Calculated properties

| crystal | functional | Hirshfeld partial charge on Mo in the reaction product [e] |
|---|---|---|
| gas-phase oxidative addition Mo(EtCp)2 + CH4 → MoH(EtCp)2(CH3) | ωB97X-D3(BJ) | 0.41 |